At the r²SCAN level, BiTeO<sub>4</sub> (C2) (temp. 300 K) shows a wavenumber below which modes carry 50% of the heat in a polycrystal with 100 nm grains of 50 1/cm and a wavenumber below which modes carry 90% of the heat in a polycrystal with 100 nm grains of 413 1/cm.

According to r²SCAN, SrPbCdO<sub>2</sub>Br<sub>2</sub> (Cm) (temp. 300 K) has a wavenumber below which modes carry 50% of the heat in a polycrystal with 100 nm grains of 45 1/cm and a wavenumber below which modes carry 90% of the heat in a polycrystal with 100 nm grains of 334 1/cm.

According to r²SCAN, IrSiSe (P2<sub>1</sub>/c) (temp. 600 K) has a wavenumber below which modes carry 50% of the heat in a polycrystal with 100 nm grains of 81 1/cm and a wavenumber below which modes carry 90% of the heat in a polycrystal with 100 nm grains of 145 1/cm.

At the r2SCAN+rVV10 level, La<sub>2</sub>YScSe<sub>6</sub> (P2<sub>1</sub>/c) (temp. 300 K) shows a wavenumber below which modes carry 50% of the heat in a polycrystal with 100 nm grains of 55 1/cm and a wavenumber below which modes carry 90% of the heat in a polycrystal with 100 nm grains of 173 1/cm.

At the r²SCAN level, Mg3CdO4 (Pmmm) (at 300 K) shows a wavenumber below which modes carry 50% of the heat in a polycrystal with 100 nm grains of 135 1/cm and a wavenumber below which modes carry 90% of the heat in a polycrystal with 100 nm grains of 377 1/cm.

According to r²SCAN, LiSr<sub>2</sub>NH<sub>2</sub> (Pnma) (temp. 300 K) has a wavenumber below which modes carry 50% of the heat in a polycrystal with 100 nm grains of 62 1/cm and a wavenumber below which modes carry 90% of the heat in a polycrystal with 100 nm grains of 156 1/cm.

At the r²SCAN level, Ca<sub>2</sub>Sn<sub>3</sub>O<sub>8</sub> (C2/m) (temp. 300 K) shows a wavenumber below which modes carry 50% of the heat in a polycrystal with 100 nm grains of 84 1/cm and a wavenumber below which modes carry 90% of the heat in a polycrystal with 100 nm grains of 211 1/cm.

At the r2SCAN+rVV10 level, MgZnTeSe (R3m) (temp. 300 K) shows a wavenumber below which modes carry 50% of the heat in a polycrystal with 100 nm grains of 59 1/cm and a wavenumber below which modes carry 90% of the heat in a polycrystal with 100 nm grains of 105 1/cm.

According to r2SCAN+rVV10, Ba2TiSe4 (P21/m) (at 300 K) has a wavenumber below which modes carry 50% of the heat in a polycrystal with 100 nm grains of 33 1/cm and a wavenumber below which modes carry 90% of the heat in a polycrystal with 100 nm grains of 110 1/cm.

According to r²SCAN, Mg<sub>2</sub>ZnWN<sub>4</sub> (I-42m) (temp. 300 K) has a wavenumber below which modes carry 50% of the heat in a polycrystal with 100 nm grains of 96 1/cm and a wavenumber below which modes carry 90% of the heat in a polycrystal with 100 nm grains of 240 1/cm.

At the r²SCAN level, Sr<sub>3</sub>P<sub>14</sub> (P2<sub>1</sub>/c) (temp. 300 K) shows a wavenumber below which modes carry 50% of the heat in a polycrystal with 100 nm grains of 44 1/cm and a wavenumber below which modes carry 90% of the heat in a polycrystal with 100 nm grains of 102 1/cm.

According to r²SCAN, TlSrF<sub>5</sub> (C2/c) (temp. 300 K) has a wavenumber below which modes carry 50% of the heat in a polycrystal with 100 nm grains of 59 1/cm and a wavenumber below which modes carry 90% of the heat in a polycrystal with 100 nm grains of 266 1/cm.

At the r²SCAN level, B4TeO8 (C2/c) (at 600 K) shows a wavenumber below which modes carry 50% of the heat in a polycrystal with 100 nm grains of 184 1/cm and a wavenumber below which modes carry 90% of the heat in a polycrystal with 100 nm grains of 576 1/cm.

At the r²SCAN level, Sr<sub>2</sub>InRuO<sub>6</sub> (P2<sub>1</sub>/c) (temp. 300 K) shows a wavenumber below which modes carry 50% of the heat in a polycrystal with 100 nm grains of 77 1/cm and a wavenumber below which modes carry 90% of the heat in a polycrystal with 100 nm grains of 240 1/cm.

According to r²SCAN, CoScTe (F-43m) (temp. 300 K) has a wavenumber below which modes carry 50% of the heat in a polycrystal with 100 nm grains of 106 1/cm and a wavenumber below which modes carry 90% of the heat in a polycrystal with 100 nm grains of 182 1/cm.

According to r²SCAN, AlSbO<sub>4</sub> (Cmmm) (temp. 600 K) has a wavenumber below which modes carry 50% of the heat in a polycrystal with 100 nm grains of 169 1/cm and a wavenumber below which modes carry 90% of the heat in a polycrystal with 100 nm grains of 388 1/cm.

At the r2SCAN+rVV10 level, Al<sub>2</sub>SeS<sub>2</sub> (I4<sub>1</sub>md) (temp. 300 K) shows a wavenumber below which modes carry 50% of the heat in a polycrystal with 100 nm grains of 76 1/cm and a wavenumber below which modes carry 90% of the heat in a polycrystal with 100 nm grains of 239 1/cm.

At the r2SCAN+rVV10 level, Mn<sub>2</sub>SnS<sub>6</sub> (C2/m) (temp. 300 K) shows a wavenumber below which modes carry 50% of the heat in a polycrystal with 100 nm grains of 88 1/cm and a wavenumber below which modes carry 90% of the heat in a polycrystal with 100 nm grains of 160 1/cm.

At the r²SCAN level, Y(CN<sub>2</sub>)F (P2<sub>1</sub>/m) (temp. 300 K) shows a wavenumber below which modes carry 50% of the heat in a polycrystal with 100 nm grains of 94 1/cm and a wavenumber below which modes carry 90% of the heat in a polycrystal with 100 nm grains of 256 1/cm.

According to r2SCAN+U, CrSnO4 (P21/c) (at 600 K) has a wavenumber below which modes carry 50% of the heat in a polycrystal with 100 nm grains of 102 1/cm and a wavenumber below which modes carry 90% of the heat in a polycrystal with 100 nm grains of 313 1/cm.

According to r²SCAN, ordered Mg<sub>0.5</sub>Hg<sub>0.5</sub>S (R3m) (temp. 300 K) has a wavenumber below which modes carry 50% of the heat in a polycrystal with 100 nm grains of 108 1/cm and a wavenumber below which modes carry 90% of the heat in a polycrystal with 100 nm grains of 157 1/cm.

At the r2SCAN+rVV10 level, Sr<sub>2</sub>Ca<sub>2</sub>Sb<sub>2</sub>O (I4/mmm) (temp. 600 K) shows a wavenumber below which modes carry 50% of the heat in a polycrystal with 100 nm grains of 66 1/cm and a wavenumber below which modes carry 90% of the heat in a polycrystal with 100 nm grains of 211 1/cm.

At the r2SCAN+U level, GaCr(BO<sub>3</sub>)<sub>2</sub> (R-3) (temp. 600 K) shows a wavenumber below which modes carry 50% of the heat in a polycrystal with 100 nm grains of 141 1/cm and a wavenumber below which modes carry 90% of the heat in a polycrystal with 100 nm grains of 339 1/cm.

At the r2SCAN+U level, Ni<sub>2</sub>Co(PO<sub>4</sub>)<sub>2</sub> (P2<sub>1</sub>) (temp. 300 K) shows a wavenumber below which modes carry 50% of the heat in a polycrystal with 100 nm grains of 82 1/cm and a wavenumber below which modes carry 90% of the heat in a polycrystal with 100 nm grains of 174 1/cm.

According to r2SCAN+rVV10, WOBr4 (I4) (at 300 K) has a wavenumber below which modes carry 50% of the heat in a polycrystal with 100 nm grains of 70 1/cm and a wavenumber below which modes carry 90% of the heat in a polycrystal with 100 nm grains of 793 1/cm.

At the r2SCAN+rVV10 level, AuF (Pnma) (temp. 300 K) shows a wavenumber below which modes carry 50% of the heat in a polycrystal with 100 nm grains of 67 1/cm and a wavenumber below which modes carry 90% of the heat in a polycrystal with 100 nm grains of 181 1/cm.

According to r2SCAN+rVV10, BaLa<sub>2</sub>S<sub>4</sub> (I-42d) (temp. 300 K) has a wavenumber below which modes carry 50% of the heat in a polycrystal with 100 nm grains of 50 1/cm and a wavenumber below which modes carry 90% of the heat in a polycrystal with 100 nm grains of 116 1/cm.

According to r2SCAN+rVV10, Sm<sub>3</sub>Au<sub>3</sub>Bi<sub>4</sub> (I-43d) (temp. 600 K) has a wavenumber below which modes carry 50% of the heat in a polycrystal with 100 nm grains of 28 1/cm and a wavenumber below which modes carry 90% of the heat in a polycrystal with 100 nm grains of 74 1/cm.

According to r²SCAN, AlVO<sub>4</sub> (C2/m) (temp. 300 K) has a wavenumber below which modes carry 50% of the heat in a polycrystal with 100 nm grains of 139 1/cm and a wavenumber below which modes carry 90% of the heat in a polycrystal with 100 nm grains of 387 1/cm.

At the r²SCAN level, Cd<sub>2</sub>SnSiP<sub>4</sub> (I-4) (temp. 300 K) shows a wavenumber below which modes carry 50% of the heat in a polycrystal with 100 nm grains of 51 1/cm and a wavenumber below which modes carry 90% of the heat in a polycrystal with 100 nm grains of 103 1/cm.

According to r²SCAN, PrZr<sub>2</sub>F<sub>11</sub> (Ibam) (temp. 300 K) has a wavenumber below which modes carry 50% of the heat in a polycrystal with 100 nm grains of 70 1/cm and a wavenumber below which modes carry 90% of the heat in a polycrystal with 100 nm grains of 272 1/cm.

According to r²SCAN, NaBiCu<sub>2</sub>F<sub>8</sub> (I422) (temp. 300 K) has a wavenumber below which modes carry 50% of the heat in a polycrystal with 100 nm grains of 47 1/cm and a wavenumber below which modes carry 90% of the heat in a polycrystal with 100 nm grains of 226 1/cm.